Calculated properties

Crystal  System  Method  Remark  Core-level Ru 3d5/2 binding-energy shift (relative to the substrate's own line) [eV]
clean (110) surface of RuAl  surface Ru atom (bonded to H, 6 Al and 4 Ru, and to C of the adsorbate; 0.2 Å above the adsorbate-free surface's top heavy atom; one of 2 alike) beside intact adsorbed (benzene)(1,3-cyclohexadiene)ruthenium, θ = 1.00 nm⁻²  PBEsol ΔSCF on r2SCAN+rVV10 geometries  its lab check passed, but had no case like this; partly dissociated, with a bond stretched by over 18%; at best metastable, as a reacted form is lower  0.26